{"formula": "wurtzite GaN with Mg on 8.33% of the cation sites and Si on 8.33% of the cation sites", "case": "stress-free, one quasi-random Ga40Mg4Si4N48 cell, uniform polarization reversal through the layered hexagonal structure", "xc": "LDA", "remark": "the same calculation in r2SCAN+rVV10 missed its lab check; real films switch at far lower fields", "intrinsic switching field from the maximum slope of the energy path, forward [MV/cm]": 41.9, "homogeneous-switching coercive field from the path's steepest slope, backward [MV/cm]": 42.5}
{"formula": "polar orthorhombic (Pca21) Hf0.5Zr0.5O2", "case": "(111) film at +1% biaxial strain, one quasi-random Hf16Zr16O64 cell, uniform polarization reversal through the tetragonal structure", "xc": "r2SCAN+rVV10", "remark": "this method missed its lab check; real films switch at far lower fields", "intrinsic switching field from the maximum slope of the energy path, forward [MV/cm]": 14.1, "homogeneous-switching coercive field from the path's steepest slope, backward [MV/cm]": 14.0}
{"formula": "wurtzite GaN with 8.33% Y on the cation sublattice", "case": "uniform switching path through layered-hexagonal, (0001) film, ε_biax = +2%, one quasirandom Ga₄₄Y₄N₄₈ cell", "xc": "GGA-PBEsol", "remark": "the same calculation in r2SCAN+rVV10 missed its lab check; real films switch at far lower fields", "intrinsic switching field from the maximum slope of the energy path, forward [MV/cm]": 32.4, "homogeneous-switching coercive field from the path's steepest slope, backward [MV/cm]": 32.4}
{"formula": "substoichiometric polar Pca2_1 HfO₂ with uncompensated oxygen vacancies occupying 1.56% of the O sublattice", "case": "(111) film at 0% biaxial strain, Hf32O63 cell, uniform polarization reversal with oxygen crossing the cation planes, through Pbcm", "xc": "GGA-PBEsol", "remark": "the same calculation in r2SCAN+rVV10 missed its lab check; real films switch at far lower fields", "intrinsic switching field from the maximum slope of the energy path, forward [MV/cm]": 18.5, "homogeneous-switching coercive field from the path's steepest slope, backward [MV/cm]": 18.8}
{"formula": "wurtzite AlN with Yb on 25% of the cation sites", "case": "stress-free, one quasi-random Al36Yb12N48 cell, uniform polarization reversal through the layered hexagonal structure", "xc": "r2SCAN+rVV10", "remark": "this method missed its lab check; real films switch at far lower fields", "intrinsic switching field from the maximum slope of the energy path, forward [MV/cm]": 24.6, "homogeneous-switching coercive field from the path's steepest slope, backward [MV/cm]": 22.7}
{"formula": "polar orthorhombic (Pca21) HfO2 with Ce on 6.25% of the cation sites", "case": "(001) film at -1% biaxial strain, one quasi-random Hf30Ce2O64 cell, uniform polarization reversal through the tetragonal structure", "xc": "GGA-PBEsol", "remark": "the same calculation in r2SCAN+rVV10 missed its lab check; real films switch at far lower fields", "intrinsic switching field from the maximum slope of the energy path, forward [MV/cm]": 15.7, "homogeneous-switching coercive field from the path's steepest slope, backward [MV/cm]": 15.0}
{"formula": "wurtzite Al0.75Sc0.25N with Gd on 12.5% of the cation sites", "case": "stress-free, one quasi-random Al30Sc12Gd6N48 cell, uniform polarization reversal through the layered hexagonal structure", "xc": "r2SCAN+rVV10", "remark": "this method missed its lab check; real films switch at far lower fields", "intrinsic switching field from the maximum slope of the energy path, forward [MV/cm]": 16.7, "homogeneous-switching coercive field from the path's steepest slope, backward [MV/cm]": 17.1}
{"formula": "FE-phase HfO₂ (Pca21) with [Al] = 6.25% of cation sites, compensating [V_O] = 1.56% of O sites and the dopants filling consecutive cation c-planes one by one", "case": "zero stress, Hf₃₀Al₂O₆₃ supercell, homogeneous switching with the polar and spacer layers exchanging roles", "xc": "GGA-PBEsol", "remark": "the same calculation in r2SCAN+rVV10 missed its lab check; another path to the same state is lower; real films switch at far lower fields", "intrinsic switching field from the maximum slope of the energy path, forward [MV/cm]": 13.7, "homogeneous-switching coercive field from the path's steepest slope, backward [MV/cm]": 10.3}
{"formula": "(Zn, Hf)-codoped w-GaN with Zn on 8.33% and Hf on 8.33% of cation sites", "case": "fully relaxed, one Ga₄₀Zn₄Hf₄N₄₈ SQS, uniform switching through the layered hexagonal (P6_3/mmc) structure", "xc": "r²SCAN", "remark": "the same calculation in r2SCAN+rVV10 missed its lab check; real films switch at far lower fields", "intrinsic switching field from the maximum slope of the energy path, forward [MV/cm]": 30.9, "homogeneous-switching coercive field from the path's steepest slope, backward [MV/cm]": 29.8}
{"formula": "wurtzite GaN with 4.17% B on the cation sublattice", "case": "fully relaxed, one Ga₄₆B₂N₄₈ SQS, uniform switching through the layered hexagonal (P6_3/mmc) structure", "xc": "LDA", "remark": "the same calculation in r2SCAN+rVV10 missed its lab check; real films switch at far lower fields", "intrinsic switching field from the maximum slope of the energy path, forward [MV/cm]": 39.1, "homogeneous-switching coercive field from the path's steepest slope, backward [MV/cm]": 39.1}
{"formula": "polar orthorhombic Hf₀.₅Zr₀.₅O₂ (space group Pca2_1) with 12.5% of the cations replaced by Sc and 12.5% by Nb", "case": "0 GPa, one Hf₁₂Zr₁₂Sc₄Nb₄O₆₄ quasirandom supercell, spatially uniform +P to −P switching, cross-plane oxygen motion through Pbcm", "xc": "GGA-PBEsol", "remark": "the same calculation in r2SCAN+rVV10 missed its lab check; real films switch at far lower fields", "intrinsic switching field from the maximum slope of the energy path, forward [MV/cm]": 16.5, "homogeneous-switching coercive field from the path's steepest slope, backward [MV/cm]": 15.8}
{"formula": "polar orthorhombic Hf₀.₅Zr₀.₅O₂ (space group Pca2_1) with 12.5% of the cations replaced by In and 12.5% by Ta", "case": "zero external stress, single Hf₁₂Zr₁₂In₄Ta₄O₆₄ SQS cell, concerted ferroelectric switching via tetragonal geometry", "xc": "LDA", "remark": "the same calculation in r2SCAN+rVV10 missed its lab check; real films switch at far lower fields", "intrinsic switching field from the maximum slope of the energy path, forward [MV/cm]": 13.6, "homogeneous-switching coercive field from the path's steepest slope, backward [MV/cm]": 12.7}
{"formula": "Pca2₁ HfO₂", "case": "(101) thin film, 0% biaxial misfit strain, collective polarization reversal with the roles of the polar and spacer layers interchanged", "xc": "GGA-PBEsol", "remark": "the same calculation in r2SCAN+rVV10 missed its lab check; real films switch at far lower fields", "intrinsic switching field from the maximum slope of the energy path, forward [MV/cm]": 15.7, "homogeneous-switching coercive field from the path's steepest slope, backward [MV/cm]": 15.7}
{"formula": "polar orthorhombic ZrO₂ (space group 29) with cation-site Sr at 3.12% and compensating O vacancies on 1.56% of the O sublattice", "case": "(001)-oriented film at -1% epitaxial strain, biaxial, one Zr₃₁SrO₆₃ special quasirandom structure, uniform switching in which polar layers become spacers and vice versa", "xc": "r²SCAN", "remark": "the same calculation in r2SCAN+rVV10 missed its lab check; real films switch at far lower fields", "intrinsic switching field from the maximum slope of the energy path, forward [MV/cm]": 8.9, "homogeneous-switching coercive field from the path's steepest slope, backward [MV/cm]": 7.1}
{"formula": "Ce-alloyed polar Pca2₁ ZrO₂ with Ce on 18.8% of cation sites", "case": "zero external stress, single Zr₂₆Ce₆O₆₄ SQS cell, concerted ferroelectric switching via tetragonal geometry", "xc": "r2SCAN+rVV10", "remark": "this method missed its lab check; real films switch at far lower fields", "intrinsic switching field from the maximum slope of the energy path, forward [MV/cm]": 4.9, "homogeneous-switching coercive field from the path's steepest slope, backward [MV/cm]": 5.0}
{"formula": "Pca2₁ ZrO₂", "case": "(111) thin film, 0% biaxial misfit strain, collective polarization reversal with the roles of the polar and spacer layers interchanged", "xc": "r2SCAN+rVV10", "remark": "this method missed its lab check; real films switch at far lower fields", "intrinsic switching field from the maximum slope of the energy path, forward [MV/cm]": 10.9, "homogeneous-switching coercive field from the path's steepest slope, backward [MV/cm]": 10.9}